{"compound": "tetragonal Hg₂SiSe₄", "space_group": "I4̄2m", "method": "r2SCAN+rVV10", "mass density [g cm⁻³]": 6.46, "energy above the lowest-energy combination of other phases [meV atom⁻¹]": 15, "cohesive energy per atom [eV/atom]": 2.80}
{"compound": "Zr4Rh7Ge6", "space_group": "Im-3m", "method": "r2SCAN meta-GGA", "bulk modulus B_0 [GPa]": 188}
{"compound": "monoclinic Tl₂BiSbTe₄", "space_group": "P2/m", "method": "HSE06 hybrid DFT", "calculated lowest direct bandgap [eV]": 0.46}
{"compound": "(010)-oriented orthorhombic BiNb₂O₆F surface", "space_group": "Imma", "method": "r2SCAN meta-GGA", "remark": "perhaps lowered by a distortion", "surface energy [J/m^2]": 0.6}
{"compound": "tetragonal Ba₂OTe", "space_group": "P4/nmm", "method": "r2SCAN meta-GGA", "bulk modulus B_0 [GPa]": 38}
{"compound": "RuIn3", "space_group": "P42/mnm", "system": "(100) surface", "method": "r2SCAN meta-GGA", "surface energy [J/m^2]": 1.2}
{"compound": "tetragonal CuMnInSe₃", "space_group": "P4̄", "method": "r2SCAN+rVV10", "shear modulus μ [GPa]": 19, "modulus of elasticity [GPa]": 52}
{"compound": "NbSbO5", "space_group": "C2/c", "method": "DD-r2SCANH with spin-orbit coupling", "calculated band-gap energy [eV]": 4.6}
{"compound": "monoclinic Pd₇Se₂", "space_group": "P2₁/c", "method": "r2SCAN, from the optical spectrum", "Drude plasma energy ħω_p [eV]": 2.44}
{"compound": "monoclinic K₃Ca(HPO₄)(PO₄)", "space_group": "Cm", "method": "the Bethe-Salpeter equation for an X-ray absorption spectrum (on r2SCAN's bands)", "σ_abs at the first O K-edge XAS peak (BSE) [Mb]": 2.75}
{"compound": "(110)-oriented monoclinic KSH surface", "space_group": "P2₁/m", "method": "r2SCAN meta-GGA", "surface energy [J/m^2]": 0.1}
{"compound": "(210)-oriented cubic Cd₂Zn surface", "space_group": "Fm3̄m", "method": "r2SCAN meta-GGA", "work function φ [eV]": 4.1}